{"formula": "stannite-type CZTS", "case": "Be substitutional on Zn, 1 of 4 replaced", "xc": "r2SCAN", "calculated widest gap near the Fermi level [eV]": 0.328, "calculated gap between filled and empty levels [eV]": 0.328}
{"formula": "Cs2Cd2SnTe4", "sg": "C2/m", "xc": "SevenNet-l3i5 (machine-learned potential)", "formation energy [eV per atom]": -0.68}
{"formula": "MgTiPd", "sg": "No. 129", "xc": "r2SCAN", "lattice constant a [Å]": 3.162, "lattice constant c [Å]": 10.06}
{"formula": "BaMnAs2O8", "sg": "C2/m", "xc": "HISS", "remark": "not the ground state", "calculated band gap [eV]": 3.89}
{"formula": "ZrNbGa", "sg": "No. 129", "case": "neutral Nb vacancy, 24 atoms per supercell", "xc": "HSE06", "density of states within about 0.4 eV of the Fermi level [states/eV per atom]": 0.625}
{"formula": "Ca3TaNb3N8", "sg": "No. 166", "xc": "HSEsol", "density of states within about 0.4 eV of the Fermi level [states/eV per atom]": 0.200}
{"formula": "ScIn3Al4N8", "sg": "No. 156", "case": "Cd substitutional on Al (site 2 of 4), x_Cd = 25%", "xc": "r2SCAN", "remark": "doubtful: the moment doesn't fit the electron count, so bands are partly filled on this k-mesh", "calculated gap between filled and empty levels [eV]": 0.000}
{"formula": "La5AgIn4", "sg": "No. 123", "case": "(110) surface plane, thickness t = 10.4 Å", "xc": "r2SCAN", "surface energy [J/m²]": 0.76}
{"formula": "Nb14ZnSn", "sg": "No. 123", "case": "W substitutional on Nb (site 1 of 5), 1 of 28 replaced", "xc": "PBEsol", "density of states within about 0.4 eV of the Fermi level [states/eV per atom]": 1.015}
{"formula": "Nb3Se2", "sg": "No. 139", "xc": "rev-vdW-DF2", "volume [Å³ per atom]": 19.3}
{"formula": "Au2Pd3Sn2", "sg": "No. 12", "xc": "r2SCAN", "shortest distance between two atoms [Å]": 2.723}
{"formula": "CsScS2", "sg": "No. 194", "case": "(11-20) surface plane, thickness t = 3.8 Å", "xc": "HSE06", "electron affinity [eV]": 1.67}